{"compound": "BaGa2As2", "space_group": "P2_1/c, no. 14", "method": "HSE06 + SOC", "mean electron mass [electron masses]": 0.46}
{"compound": "Nd2Ir7", "space_group": "R-3m", "method": "r²SCAN", "electrons per atom (filled shells, Nd 5d)": 2.2, "band centre from the Fermi level (filled shells, Nd 5d) [eV]": -2.83, "electrons per atom (filled shells, Ir 5d)": 7.9, "band centre from the Fermi level (filled shells, Ir 5d) [eV]": -3.04}
{"compound": "Ni2Pt", "space_group": "I4_1/amd, no. 141", "method": "r²SCAN", "net moment [μB per atom]": 0.70}
{"compound": "Pd8Cu2Ag", "space_group": "C2/m, no. 12", "method": "r²SCAN", "energy of formation [eV per atom]": -0.04}